Computed values

formula, system, theory, remark, "energy of removal at the most favourable site found, using surface ligands where any are needed [eV]"
structurally rearranged fluorine-bearing amorphous Al2O3 that has adsorbed 7.2 HF molecules per square nanometer, "removal of one surface atom as H2O(g), 1.11 nm² cell", RPBE//r2SCAN+rVV10, "not checked against measurements; a rebuilt layer, which a real surface needn't reach; an upper bound; one patch of a glass that a learned potential made", 0.81